Simulation summary

| Crystal | Symmetry | Case | Method | Remark | Result |
|---|---|---|---|---|---|
| LuAuIn | P-62m | r2SCAN structure | GGA-PBEsol | - | ρλ along the a axis at constant λ 61.1 ×10⁻¹⁶ Ω m²; ρ₀λ product along c (constant mean free path approximation) 10.7 ×10⁻¹⁶ Ω m²; ρλ product (constant mean free path, from the direction-averaged conductivity) 23.8 ×10⁻¹⁶ Ω m² |
| reaction Al(CH3CH(CH2)CH3)2* → Al(CH3CH(CH2)CH3)* + CH3CH(CH2)CH3* on Al-terminated Al3Ti(110) | - | - | rev-vdW-DF2 | this method missed its lab check; no saddle was found on the path | energy of the highest point on the proposed path relative to the adsorbed reactant 0.01 eV |
| [CeF₇]³⁻(aq) | - | capped octahedral, singlet | ωB97M-V/SMD//B3LYP-D4 with no outer waters | - | q_IAO(Ce) 1.31 e; mean IAO charge of the coordinated fluorine atoms -0.61 e |
| interstitial F in amorphous In-Ga oxide (In:Ga = 3:1) | - | at a site where it rests at charge -1 as a fluoride ion, with F bonded to In at 2.20 Å, In at 2.24 Å, Fermi level at the conduction band minimum, against ½F2 | HISS | a learned potential made the glass; not checked against measurements; one site in one model | formation energy in charge state -1 -3.63 eV |
| amorphous Ga₂O₃ | - | O atom (bonded to 3 Ga at 1.83 to 2.02 Å), sample 2, generated by quenching, no defect introduced | HSE06 on r2SCAN geometries | such values missed their lab check; a learned potential made the glass | ¹⁷O NMR quadrupolar coupling parameter C_Q 6.00 MHz |
| the reaction CO2* → CO* + O* on Co(0001) | - | - | RPBE//rev-vdW-DF2 | - | forward barrier Ea,fwd, referenced to the adsorbed reactant 0.81 eV; ETS − E(gas-phase reactant) 0.88 eV |
| monoclinic HfO₂ | - | Co replacing Hf, charge -1, spin 2, about C1 symmetry, nucleus: O with 3 Hf at 2.10 to 2.19 Å and 1 Co at 2.31 Å, 2.31 Å from the atom with the most spin | DD-PBE0 on HSE06 geometries | - | isotropic part of the ¹⁷O hyperfine tensor -7.71 MHz; ¹⁷O dipolar hyperfine coupling T (A∥ = a_iso + 2T) -2.47 MHz; CQ(¹⁷O) -1.25 MHz; Voronoi atomic spin population ρ 0.046 electrons |
| gas-phase dissociative ionization e⁻ + SiMe2(NMe2)2 → SiMe2(NMe2)⁺ + NMe2 + 2 e⁻ | - | - | B2GP-PLYP-D3(BJ)//ωB97X-D3(BJ) | not checked against measurements | thermodynamic threshold energy at 0 K 9.45 eV |
| substitutional Cl at the O site in a-InGaZnO with In:Ga:Zn = 1:2:1 | - | on a fourfold-coordinated O site with Zn (1.93, 1.94, 2.01 Å) and Ga (2.02 Å) neighbors in the pristine host | r²SCAN | a learned potential made the glass; not checked against measurements; one site in one model | energy of reaction of ½Cl₂ with the oxygen vacancy of charge 0 to give a filled site of charge +1 (Fermi level at the bottom of the conduction band, negative if energetically favourable) -3.07 eV; energy of reaction of ½Cl₂ with the oxygen vacancy of charge +2 to give a filled site of charge +1 (Fermi level at the bottom of the conduction band, negative if energetically favourable) -2.38 eV |
| zircon-type ZrSiO₄ | - | Zn replacing Zr | r²SCAN | - | Q_Bader(Zn), q = 0 1.47 e; Q_Bader(Zn), q = -2 1.48 e |
| gaseous BMe3 | - | name: trimethylborane | ωB97M-V//ωB97X-D3(BJ) | - | C 2p weight in the hole orbital created by vertical ionization 64 %; H 1s weight in the hole orbital created by vertical ionization 16 %; B 2p weight in the hole orbital created by vertical ionization 16 %; root-mean-square radius of the orbital emptied on vertical ionisation 1.8 Å |
| atomic Cl adsorbed on chlorinated rutile TiO2(110), with 2.6 terminal Cl and 2.6 bridging Cl per nm² | - | coverage of 0.87 × 10¹⁴ cm⁻² | r2SCAN+rVV10 | not checked against measurements; depends on the slab's thickness; a bond of the surface opens | adsorbate binding energy Eb (more negative = stronger binding) -1.34 eV; binding energy relative to ½ Cl₂ (negative = more stable than ½ Cl₂) -0.03 eV |
| CF_ads on iridium (111) | - | - | rev-vdW-DF2 | - | total net Bader charge summed over the adsorbate atoms -0.34 e; adsorption-induced work function change at a coverage of one adsorbate per 1.03 nm² 0.06 eV; highest unscaled harmonic adsorbate frequency ω_max 1136 cm⁻¹ |
| a-SiO₂/a-InGaZnO₄ stack (model 2) | - | Si atom (bonded to 3 O at 1.62 to 1.64 Å and 1 In at 2.65 Å; 1.3 Å from the defect's centre; 1.2 Å into the amorphous SiO2 from the interface) at an O vacancy (charge 0; 0.4 Å into the amorphous SiO2 from the interface) in a stack | HSE | one small model of the interface; includes a wider rearrangement of the stack | IAO partial charge on Si in the ground state 1.40 e |
| reaction Ru(cymene)(chd)* → Ru(chd)* + cymene* on Ru(10-15) | - | chd: 1,3-cyclohexadiene, cymene: p-cymene | RPBE//rev-vdW-DF2 | this method puts whole depositions too far uphill | energy change of the surface reaction, each species adsorbed on its own -0.88 eV |
| the gas-phase dissociative electron attachment e⁻ + (CH2SiH2)3 → C3H11Si3⁻ (SMILES [CH]1[SiH2]C[SiH2]C[SiH2]1) + H | - | parent molecule: 1,3,5-trisilacyclohexane | PBE0-D3(BJ)//ωB97X-D3(BJ) | not checked against measurements | thermodynamic threshold energy at 0 K 2.31 eV |
| Au diffusion along the Σ9 (221)[1-10] symmetric tilt grain boundary in fcc Cu | - | - | RPBE | the same calculation in r2SCAN missed its lab check | segregation energy from the Cu lattice interior, most stable bulk site as reference (negative = stable segregation) -0.17 eV |
| amorphous InGaZnO4 of low density (5.24 g/cm³) | - | O atom (bonded to 3 In and 1 Zn at 1.94 to 2.44 Å), defect-free, quenched sample 4 | r²SCAN | such values missed their lab check; a learned potential made the glass; the sign means little, as η is near 1 | ¹⁷O NMR quadrupolar coupling parameter C_Q 2.21 MHz; electric field gradient asymmetry parameter 0.98 |
| the bcc W(110) / one sheet of 2H-MoS2 / bcc W(110) junction | - | listed from the bottom up, matched at 6:5:6 surface cells, strained by up to 1.2%, each crystal's close-packed rows turned from the last one's by 19° then 19°, taking the sheet's zigzag rows | r2SCAN+rVV10 | the same calculation in r2SCAN missed its lab check; an idealized interface | work of adhesion (between the 2H-MoS2 and the upper W) 1.95 J/m² |
| the reaction HI* + Cl* → HCl* + I* on Mo(110) precovered with 8.9 Cl per nm² | - | 1.12 nm² cell | harmonic transition-state theory on RPBE//rev-vdW-DF2 | the layer rearranges into a higher form than its reference, and a lower one may exist | log10 of the reverse rate constant in s⁻¹ at 300 °C, per site at unit coverages 3.4 |
| neutral P atom interacting with a neutral Os atom in vacuum | - | lowest electronic state found, relative to the separated-atom limit | scalar-relativistic Hartree-Fock | not checked against measurements | pair potential V(r) at r = 0.6 Å 881.9 eV; pair potential V(r) at r = 0.7 Å 522.5 eV; pair potential V(r) at r = 0.8 Å 321.4 eV |
| clean AlAs(110) surface | - | reaction Te (adatom) + As (top layer) → Te (top layer) + As (adatom) (an adatom's exchange into the top layer), A = 1.36 nm² per surface cell | transition-state theory on HSE06-D3(BJ)//r2SCAN+rVV10 | not checked against measurements; a spin crossing wasn't calculated; its electronic state is in doubt | log10 of k in 1/s for the activated step at a temperature of 400 °C 4.2; log10 of k in 1/s for the activated step at a temperature of 550 °C 5.8; log10 of k in 1/s for the activated step at a temperature of 700 °C 6.9 |
| corundum (Al₂O₃) | - | N replacing O next to Si replacing Al, charge 0, atom: N with 1 Si at 1.72 Å and 3 Al at 1.86 to 1.96 Å, part of the defect | r2SCAN ΔSCF | such values missed their lab check | N 1s binding energy minus that of nitrogen substituting for oxygen in charge state -1 1.24 eV; initial-state component of the N 1s XPS chemical shift, referenced to nitrogen substituting for oxygen in the -1 charge state 1.26 eV; final-state relaxation contribution to the N 1s BE shift (reference: N on the O sublattice at charge -1) -0.02 eV |
| the gas-phase ion-pair formation e⁻ + FSO3H → HOSFO⁺ + O⁻ + e⁻ | - | parent molecule: fluorosulfonic acid | r2SCAN-D4//ωB97X-D3(BJ) | not checked against measurements | thermodynamic threshold energy at 0 K 13.89 eV |